Calculations on C6H4Se4 (P21/c) with HSE06+D3 yield a ⟨dNN⟩ (Se site, 2-fold coordination) of 1.886 Å.